Calculated properties

Task: estimate the PBEsol on HSE06 geometries result for a Be_Ga-Fe_Ga pair in GaN (charge -1, spin 5/2, about C1 symmetry, nucleus: Ga with 4 N at 1.94 to 1.96 Å, 3.24 Å from the atom with the most spin) (remark: the isotropic part lacks core polarization).
Answer: isotropic hf interaction constant a of ⁶⁹Ga 10.9 MHz and axial hyperfine coupling constant b of ⁶⁹Ga (with A∥ = a + 2b) 1.06 MHz